{"compound": "Ge5Nb2SiW", "space_group": "C2", "method": "PET-MAD-S 1.6 (machine-learned potential)", "formation energy [eV/atom]": -0.20}
{"compound": "Ag4Au5Mn", "space_group": "P2/m", "method": "DFT (PBEsol)", "remark": "not the ground state", "formation energy [eV/atom]": -0.03}
{"compound": "AuCoS2", "space_group": "C2/c", "method": "vdW-DF2", "remark": "doubtful: it includes the strain energy of another functional's geometry", "formation energy [eV/atom]": -0.26}
{"compound": "CH4As2Te", "space_group": "P21/c", "method": "r2SCAN-L", "remark": "doubtful: it includes the strain energy of another functional's geometry", "formation energy [eV/atom]": 0.46}